1. CoHf₂Zr (space group #63): r2SCAN Zr NQCC (absolute value) 18.6 MHz, Zr NQR frequency ν_NQR (highest line) 5.57 MHz, EFG V_zz (Co) 8.07 ×10²¹ V/m², (V_xx − V_yy)/V_zz at the Co site 0.05, Co NQCC (absolute value) 82.0 MHz, Co NQR frequency ν_NQR (highest line) 17.6 MHz